First-principles data

- BiSbSe2Te, nanosheet: optB86b-vdW (remark: doubtful: it includes the strain energy of another functional's geometry) alloy formation energy referenced to the corresponding Bi2Se2Te and Sb2Se2Te sheets 0.779 meV/atom